| crystal | system | theory | remark | result |
|---|---|---|---|---|
| Hf(NEtMe)4 adsorbed on fluorinated bixbyite In2O3(111), with 3.4 bridging F per nm² | undissociated, 0.56 molecules/nm² | HSE06-D3//r²SCAN+rVV10 | not checked against measurements; a bond of the surface opens | adsorption energy (negative if bound) -2.94 eV |
| AlI adspecies on the Al termination of NiAl(100) | - | rev-vdW-DF2 | this method missed its lab check | adsorption energy (negative if bound) -2.76 eV; formation energy (against Al(s), HI(g) and H2(g)) -2.26 eV |
| SiH(NMe2)3 adsorbed on hydroxylated β-Ga2O3(010), with 5.8 terminal OH and 5.8 bridging OH per nm² | undissociated, 0.73 molecules/nm² | RPBE-D3//r²SCAN+rVV10 | not checked against measurements | adsorption energy (negative if bound) -0.90 eV |
| CH3OH on CO/Rh(211) at a precoverage of 9.4 CO/nm² | surface cell area 1.07 nm² | optB88-vdW//rev-vdW-DF2 | the same calculation in rev-vdW-DF2 missed its lab check on clean surfaces | adsorption energy (negative if bound) -0.74 eV; change in adsorption energy from the clean surface (positive if weaker) 0.12 eV |
| EtNH2 adsorbed on bare monoclinic ZrO2(-111) | coverage 0.75 per nm², intact | r²SCAN+rVV10 in VASP | - | adsorption energy (negative if bound) -1.57 eV |
| Pt(CH2CHCH2)2 adsorbed on Si-terminated PtSi(011) (axes b < a < c) precovered with 3.8 CH2CHCH2 per nm² | surface cell area 1.58 nm² | rev-vdW-DF2 | this method missed its lab check on clean surfaces; the layer rearranges into a higher form than its reference, and a lower one may exist | adsorption energy (negative if bound) -2.36 eV; change in adsorption energy from the clean surface (positive if weaker) 1.52 eV |
| AlH(N(CH3)2)2 adsorbed on Al/Cu-terminated θ-CuAl2(101) | - | rev-vdW-DF2 | this method missed its lab check | adsorption energy (negative if bound) -2.34 eV; formation energy (against Al(s), CH4(g), NH3(g) and H2(g)) 1.31 eV |
| AlH3(N(CH3)3) adsorbed on Mo(110) precovered with 2.3 (Cp) per nm² | surface cell area 1.75 nm² | rev-vdW-DF2 | this method missed its lab check on clean surfaces; it may split as it lands | adsorption energy (negative if bound) -3.27 eV |
| SiH3Cl adsorbate on the Si termination of Mo3Si(110) with an existing PF3 adlayer (3.7 PF3 nm⁻²) | surface cell area 1.35 nm² | optB88-vdW//rev-vdW-DF2 | the same calculation in rev-vdW-DF2 missed its lab check on clean surfaces; the layer rearranges into a higher form than its reference, and a lower one may exist | adsorption energy (negative if bound) -0.81 eV; change in adsorption energy from the clean surface (positive if weaker) 0.62 eV |
| N2 adsorbed on Ru(0001) precovered with 1.3 hfac per nm² | 1.59 nm² cell, hfac: hexafluoroacetylacetonate | optB88-vdW//rev-vdW-DF2 | the same calculation in rev-vdW-DF2 missed its lab check on clean surfaces | adsorption energy (negative if bound) -0.80 eV |
| CH4* on rutile GeO2(110) fluorinated with 5.6 on-top and 5.6 bridging F per nm² | undissociated, 0.93 molecules/nm² | HSE06-D3//r²SCAN+rVV10 | not checked against measurements; depends on the slab's thickness | adsorption energy (negative if bound) -0.16 eV |
| atomic I on tetragonal-phase MoSi2(112), Si termination, precovered by 6.5 I per nm² | surface cell area 1.24 nm² | optB88-vdW//rev-vdW-DF2 | the same calculation in rev-vdW-DF2 missed its lab check on clean surfaces; the surface itself rearranges; the layer rearranges into a higher form than its reference, and a lower one may exist; the layer has a lower arrangement that the search missed | adsorption energy (negative if bound) -1.83 eV; change in adsorption energy from the clean surface (positive if weaker) 0.90 eV |